Q: What does r2SCAN give for HfDy2S5 (space group Pnma) (temp. 300 K)?
A: The lattice thermal conductivity κL is 3.2 W m-1 K-1, the isotopically pure κph is 3.2 W m-1 K-1, the phonon thermal conductivity κph in grains of size 100 nm is 2.1 W m-1 K-1, the lattice contribution to the thermal diffusivity is 1.7 mm²/s, the heat capacity at constant volume (Cv) is 1.88 MJ/(m³ K) and the heat-capacity-weighted anharmonic phonon linewidth as a percentage of frequency is 1.9.

Q: What does r2SCAN give for RbLaO2 (space group R-3m) (at 300 K)?
A: The a-axis lattice thermal conductivity is 5.5 W m-1 K-1, the lattice thermal conductivity along the b axis is 5.5 W m-1 K-1 and the κph ∥ c is 2.4 W m-1 K-1.

Task: estimate the r2SCAN+rVV10 result for CrPSe3S (space group C2/m) (temp. 300 K).
Answer: lattice thermal conductivity κL 4.3 W m-1 K-1, isotopically pure κph 4.4 W m-1 K-1, phonon thermal conductivity κph in grains of size 100 nm 2.5 W m-1 K-1, lattice contribution to the thermal diffusivity 2.7 mm²/s, heat capacity at constant volume (Cv) 1.61 MJ/(m³ K) and heat-capacity-weighted anharmonic phonon linewidth as a percentage of frequency 0.90

Task: estimate the r2SCAN+U result for FeMg2F6 (space group P42/mnm) (temp. 600 K).
Answer: a-axis lattice thermal conductivity 4.8 W m-1 K-1, lattice thermal conductivity along the b axis 4.8 W m-1 K-1 and κph ∥ c 5.5 W m-1 K-1

Task: estimate the r2SCAN result for La2OSeF2 (space group P63/m) (temp. 300 K).
Answer: a-axis lattice thermal conductivity 1.6 W m-1 K-1, lattice thermal conductivity along the b axis 1.6 W m-1 K-1 and κph ∥ c 5.7 W m-1 K-1

Q: What does r2SCAN give for Mg2Sn3O8 (space group C2/m) (at 600 K)?
A: The lattice thermal conductivity κL is 5.9 W m-1 K-1, the isotopically pure κph is 6.0 W m-1 K-1, the phonon thermal conductivity κph in grains of size 100 nm is 4.1 W m-1 K-1, the lattice contribution to the thermal diffusivity is 1.9 mm²/s, the heat capacity at constant volume (Cv) is 3.08 MJ/(m³ K) and the heat-capacity-weighted anharmonic phonon linewidth as a percentage of frequency is 3.7.

In the lab, ZrCaO3 (Pnma) shows a thermal conductivity of 4.6 W/(m K) (commercial dielectric ceramic grade).
Task: estimate the r2SCAN result for ZrCaO3 (space group Cmcm) (temp. 300 K).
Answer: lattice thermal conductivity κL 7.2 W m-1 K-1, isotopically pure κph 7.3 W m-1 K-1, phonon thermal conductivity κph in grains of size 100 nm 5.7 W m-1 K-1, lattice contribution to the thermal diffusivity 2.8 mm²/s, heat capacity at constant volume (Cv) 2.61 MJ/(m³ K) and heat-capacity-weighted anharmonic phonon linewidth as a percentage of frequency 2.6

Task: estimate the r2SCAN result for HfHo2S5 (space group Pnma) (temp. 300 K).
Answer: a-axis lattice thermal conductivity 2.6 W m-1 K-1, lattice thermal conductivity along the b axis 3.4 W m-1 K-1 and κph ∥ c 3.3 W m-1 K-1

Task: estimate the r2SCAN+rVV10 result for AlPS4 (space group P-42c) (temp. 600 K).
Answer: lattice thermal conductivity κL 2.3 W m-1 K-1, isotopically pure κph 2.3 W m-1 K-1, phonon thermal conductivity κph in grains of size 100 nm 2.1 W m-1 K-1, lattice contribution to the thermal diffusivity 1.4 mm²/s, heat capacity at constant volume (Cv) 1.63 MJ/(m³ K) and heat-capacity-weighted anharmonic phonon linewidth as a percentage of frequency 5.0

Q: What does r2SCAN+U give for CrGeSbO6 (space group P42nm) (temp. 300 K)?
A: The a-axis lattice thermal conductivity is 31 W m-1 K-1, the lattice thermal conductivity along the b axis is 31 W m-1 K-1 and the κph ∥ c is 39 W m-1 K-1.

Q: What does r2SCAN give for lead-tin yellow type I (SnPb2O4) (space group P42/mbc) (temp. 600 K)?
A: The lattice thermal conductivity κL is 1.7 W m-1 K-1, the isotopically pure κph is 1.7 W m-1 K-1, the phonon thermal conductivity κph in grains of size 100 nm is 1.4 W m-1 K-1, the lattice contribution to the thermal diffusivity is 0.78 mm²/s, the heat capacity at constant volume (Cv) is 2.23 MJ/(m³ K) and the heat-capacity-weighted anharmonic phonon linewidth as a percentage of frequency is 5.6.

Q: What does r2SCAN give for GaAuHf (space group F-43m) (temp. 300 K)?
A: The lattice thermal conductivity κL is 17 W m-1 K-1, the isotopically pure κph is 17 W m-1 K-1, the phonon thermal conductivity κph in grains of size 100 nm is 7.4 W m-1 K-1, the lattice contribution to the thermal diffusivity is 8.4 mm²/s, the heat capacity at constant volume (Cv) is 1.98 MJ/(m³ K) and the heat-capacity-weighted anharmonic phonon linewidth as a percentage of frequency is 0.46.

Q: What does r2SCAN give for GaBiTeO6 (space group P312) (temp. 600 K)?
A: The a-axis lattice thermal conductivity is 3.1 W m-1 K-1, the lattice thermal conductivity along the b axis is 3.1 W m-1 K-1 and the κph ∥ c is 2.5 W m-1 K-1.

Q: What does r2SCAN give for Ga6Sr5O14 (space group P21/c) (temp. 600 K)?
A: The a-axis lattice thermal conductivity is 1.2 W m-1 K-1, the lattice thermal conductivity along the b axis is 1.2 W m-1 K-1 and the κph ∥ c is 0.85 W m-1 K-1.

Task: estimate the r2SCAN result for Pd2BiLiO4 (space group P4/nmm) (temp. 600 K).
Answer: a-axis lattice thermal conductivity 7.2 W m-1 K-1, lattice thermal conductivity along the b axis 7.2 W m-1 K-1 and κph ∥ c 3.2 W m-1 K-1

Task: estimate the r2SCAN result for double perovskite BiLaSr2O6 (temp. 300 K).
Answer: lattice thermal conductivity κL 2.0 W m-1 K-1, isotopically pure κph 2.0 W m-1 K-1, phonon thermal conductivity κph in grains of size 100 nm 1.6 W m-1 K-1, lattice contribution to the thermal diffusivity 0.90 mm²/s, heat capacity at constant volume (Cv) 2.22 MJ/(m³ K) and heat-capacity-weighted anharmonic phonon linewidth as a percentage of frequency 4.3

Task: estimate the r2SCAN+U result for BaFe2Se4O12 (space group P2/c) (temp. 300 K).
Answer: lattice thermal conductivity κL 1.4 W m-1 K-1, isotopically pure κph 1.4 W m-1 K-1, phonon thermal conductivity κph in grains of size 100 nm 1.2 W m-1 K-1, lattice contribution to the thermal diffusivity 0.65 mm²/s, heat capacity at constant volume (Cv) 2.14 MJ/(m³ K) and heat-capacity-weighted anharmonic phonon linewidth as a percentage of frequency 3.1

Q: What does r2SCAN give for Sc2Ba3O5Se (space group P4/mmm) (temp. 300 K)?
A: The a-axis lattice thermal conductivity is 4.6 W m-1 K-1, the lattice thermal conductivity along the b axis is 4.6 W m-1 K-1 and the κph ∥ c is 1.6 W m-1 K-1.

Q: What does r2SCAN+rVV10 give for Sc2Te3 (space group C2/m) (at 300 K)?
A: The a-axis lattice thermal conductivity is 4.3 W m-1 K-1, the lattice thermal conductivity along the b axis is 3.7 W m-1 K-1 and the κph ∥ c is 3.4 W m-1 K-1.

Q: What does r2SCAN+rVV10 give for Ga4CdSb4Se (space group R3m) (temp. 300 K)?
A: The lattice thermal conductivity κL is 11 W m-1 K-1, the isotopically pure κph is 11 W m-1 K-1, the phonon thermal conductivity κph in grains of size 100 nm is 5.0 W m-1 K-1, the lattice contribution to the thermal diffusivity is 7.8 mm²/s, the heat capacity at constant volume (Cv) is 1.39 MJ/(m³ K) and the heat-capacity-weighted anharmonic phonon linewidth as a percentage of frequency is 0.92.

Q: What does r2SCAN+rVV10 give for CdAg2SiTe3S (space group Cm) (temp. 300 K)?
A: The lattice thermal conductivity κL is 0.56 W m-1 K-1, the isotopically pure κph is 0.57 W m-1 K-1, the phonon thermal conductivity κph in grains of size 100 nm is 0.44 W m-1 K-1, the lattice contribution to the thermal diffusivity is 0.41 mm²/s, the heat capacity at constant volume (Cv) is 1.38 MJ/(m³ K) and the heat-capacity-weighted anharmonic phonon linewidth as a percentage of frequency is 6.1.

Q: What does r2SCAN+U give for NiSO4 (space group Cmcm) (temp. 600 K)?
A: The a-axis lattice thermal conductivity is 6.3 W m-1 K-1, the lattice thermal conductivity along the b axis is 4.6 W m-1 K-1 and the κph ∥ c is 4.7 W m-1 K-1.

Task: estimate the r2SCAN+rVV10 result for CaBa3Se4 (space group Cmmm) (temp. 300 K).
Answer: lattice thermal conductivity κL 3.5 W m-1 K-1, isotopically pure κph 3.5 W m-1 K-1, phonon thermal conductivity κph in grains of size 100 nm 2.2 W m-1 K-1, lattice contribution to the thermal diffusivity 2.9 mm²/s, heat capacity at constant volume (Cv) 1.21 MJ/(m³ K) and heat-capacity-weighted anharmonic phonon linewidth as a percentage of frequency 1.7

Task: estimate the r2SCAN result for Tm4Na5Si4O16F (space group I-4) (temp. 300 K).
Answer: lattice thermal conductivity κL 2.0 W m-1 K-1, isotopically pure κph 2.0 W m-1 K-1, phonon thermal conductivity κph in grains of size 100 nm 1.7 W m-1 K-1, lattice contribution to the thermal diffusivity 0.74 mm²/s, heat capacity at constant volume (Cv) 2.63 MJ/(m³ K) and heat-capacity-weighted anharmonic phonon linewidth as a percentage of frequency 3.5

Q: What does r2SCAN give for VAlCe3S7 (space group P63) (temp. 600 K)?
A: The a-axis lattice thermal conductivity is 0.89 W m-1 K-1, the lattice thermal conductivity along the b axis is 0.89 W m-1 K-1 and the κph ∥ c is 1.4 W m-1 K-1.

Q: What does r2SCAN give for trirutile MgSb2O6 (temp. 300 K)?
A: The lattice thermal conductivity κL is 29 W m-1 K-1, the isotopically pure κph is 30 W m-1 K-1, the phonon thermal conductivity κph in grains of size 100 nm is 14 W m-1 K-1, the lattice contribution to the thermal diffusivity is 11 mm²/s, the heat capacity at constant volume (Cv) is 2.63 MJ/(m³ K) and the heat-capacity-weighted anharmonic phonon linewidth as a percentage of frequency is 0.71.

Task: estimate the r2SCAN+rVV10 result for In2Te3 (space group Imm2) (temp. 600 K).
Answer: a-axis lattice thermal conductivity 1.1 W m-1 K-1, lattice thermal conductivity along the b axis 0.60 W m-1 K-1 and κph ∥ c 0.54 W m-1 K-1

Task: estimate the r2SCAN+rVV10 result for Ga2TeS2 (space group I41md) (temp. 300 K).
Answer: a-axis lattice thermal conductivity 4.3 W m-1 K-1, lattice thermal conductivity along the b axis 4.3 W m-1 K-1 and κph ∥ c 4.5 W m-1 K-1

Task: estimate the r2SCAN result for TiBaTeO6 (space group P-31c) (temp. 300 K).
Answer: a-axis lattice thermal conductivity 5.5 W m-1 K-1, lattice thermal conductivity along the b axis 5.5 W m-1 K-1 and κph ∥ c 3.3 W m-1 K-1

Q: What does r2SCAN give for BaMgS2O8 (space group R-3) (temp. 300 K)?
A: The a-axis lattice thermal conductivity is 3.0 W m-1 K-1, the lattice thermal conductivity along the b axis is 3.0 W m-1 K-1 and the κph ∥ c is 1.8 W m-1 K-1.

Task: estimate the r2SCAN+U result for alpha-FeSO4 (space group Cmcm) (temp. 600 K).
Answer: a-axis lattice thermal conductivity 3.4 W m-1 K-1, lattice thermal conductivity along the b axis 2.6 W m-1 K-1 and κph ∥ c 2.6 W m-1 K-1

Q: What does r2SCAN give for LiH2AsO4 (space group Pna21) (temp. 300 K)?
A: The a-axis lattice thermal conductivity is 1.7 W m-1 K-1, the lattice thermal conductivity along the b axis is 2.1 W m-1 K-1 and the κph ∥ c is 1.9 W m-1 K-1.